## Li13GaNb14O28 in P-3, interstitial H
the study of a defect (r²SCAN, against HSE06's band edges) results
defect formation energy for a midgap Fermi level, minimized over the allowed atomic chemical potentials: 2.42 eV